Simulation summary

LiFe6Ge4 in R-3m, (10-11) surface, ending in half a plane of Li over FeGe; r²SCAN; half the trace of the surface stress tensor (tensile positive) 1.8 N/m
cubic Ni₂O₇Sc₂ in Fd3̄m, (100)-oriented surface, outermost layer a half layer of Ni₂Sc₂, subsurface O; r²SCAN+U; half the trace of the surface stress tensor (tensile positive) 1.4 N/m
tetragonal Ir₂LaSi₂ in I4/mmm, (101)-oriented surface, outermost layer Si, subsurface Ir; r²SCAN; half the trace of the surface stress tensor (tensile positive) 1.4 N/m
monoclinic Ir₂Y₅ in C2/c, (100)-oriented surface, outermost layer Y, subsurface Ir; r²SCAN; half the trace of the surface stress tensor (tensile positive) 0.9 N/m